First-principles data

Calculations on HgAg<sub>2</sub>GeTe<sub>4</sub> (I-4, no. 82) with LDA yield a calculated electronic gap between occupied and empty levels of 0.000 eV.

Calculations on the (001) surface of InSn (Pmmn) (20.1 Å film) with HSE06 yield a D(E) averaged from about 0.2 eV below to about 0.2 eV above E<sub>F</sub> of 0.354 states/eV per atom.